Simulation summary

We ran rev-vdW-DF2 on an adlayer of SiCl on Mo(321) (1.11 nm² cell) (remark: at best metastable in rev-vdW-DF2) and found that its mean formation energy per adsorbate at 0.9 per nm², referenced to SiH4(g), HCl(g) and H2(g) is -2.83 eV, its mean formation energy per adsorbate at 2.7 per nm², referenced to SiH4(g), HCl(g) and H2(g) is -2.79 eV, its mean formation energy per adsorbate at 3.6 per nm², referenced to SiH4(g), HCl(g) and H2(g) is -2.74 eV, its mean formation energy per adsorbate at 5.4 per nm², referenced to SiH4(g), HCl(g) and H2(g) is -2.68 eV and its mean formation energy per adsorbate at 10.8 per nm², referenced to SiH4(g), HCl(g) and H2(g) is -1.99 eV.